Simulation summary

compound; symmetry; system; method; remark; result
α-Al2O3; R-3c; Pt incorporated on the Al sublattice (Pt_Al), charge 0, spin 1/2, about C1 symmetry, nucleus: O with 3 Al at 1.81 to 1.96 Å and 1 Pt at 2.19 Å, 2.19 Å from the atom with the most spin; r2SCAN on HSE06 geometries; -; "¹⁷O NQCC 2.15 MHz; ∫(ρ↑ − ρ↓) dV over the atom's Voronoi cell 0.159 electrons"
HfZrO4; Pc; Co incorporated on the Hf sublattice (Co_Hf), polar orthorhombic phase, Hf and Zr in alternate (001) planes, charge -2, spin 3/2, about C1 symmetry, nucleus: O with 1 Hf at 2.09 Å, 2 Zr at 2.11 to 2.19 Å and 1 Co at 2.26 Å, 2.26 Å from the atom with the most spin; PBEsol on HSE06 geometries; the sign means little, as η is near 1; ¹⁷O NQCC 0.57 MHz